Calculated properties

compound  theory  calculated E$_{gap}$ [eV]
pyrochlore Lu$_2$Ti$_2$O$_7$  DD-RSH-CAM  5.46